Calculated properties

compound  symmetry  case  method  surface energy [J/m²]
Al5Bi3O12  Ia-3d  (110) facet  r²SCAN  1.35
Mg2SrAs2  P-3m1  (20-21) facet  r²SCAN+rVV10  0.86